Within r2SCAN+rVV10, KNbO3 perovskite (Cm phase under 0% (111) epitaxial strain) (remark: not checked against measurements; functionals give different space groups) is found to have a VBM O fraction of 1, a Nb character of the CBM of 0.84 and an O character of the CBM of 0.14.
SrZrO3 (perovskite, 8 f.u.) with Y-for-Zr substitution (×1) and interstitial H (×1) (most stable of the configurations tested, unstressed, P1 space group) was studied in r2SCAN+rVV10 (remark: not checked against measurements), where its VBM O fraction equals 0.86, its VBM Y fraction equals 0.10, its Zr character of the CBM equals 0.86, its Sr character of the CBM equals 0.08 and its O character of the CBM equals 0.06.
BaZrO3 (perovskite, 8 f.u.) with Y-for-Zr substitution (×1) and interstitial H (×1) (most stable of the configurations tested, unstressed, P1 space group) was studied in r2SCAN+rVV10 (remark: not checked against measurements), where its VBM O fraction equals 0.98, its Zr character of the CBM equals 0.89, its Ba character of the CBM equals 0.06 and its O character of the CBM equals 0.05.
Ba-doped rock-salt CaO (1 Ba replacing Ca in 16 formula units) (stress-free, space group Im-3m) was studied in r2SCAN+rVV10 (remark: not checked against measurements), where its VBM O fraction equals 0.89, its VBM Ba fraction equals 0.08, its Ca character of the CBM equals 0.91 and its Ba character of the CBM equals 0.06.
NaTaO3 perovskite ((001) layer biaxially strained by +2%, P1 space group) was studied in r2SCAN+rVV10 (remark: not checked against measurements), where its VBM O fraction equals 0.99 and its Ta character of the CBM equals 0.96.
(Ba, Hf) co-substituted perovskite CaTiO3 (1 Ba on Ca sites and 1 Hf on Ti sites per 8 formula units) (single stress-free SQS cell, P1) was studied in r2SCAN+rVV10 (remark: not checked against measurements), where its VBM O fraction equals 0.98, its Ti character of the CBM equals 0.91 and its O character of the CBM equals 0.07.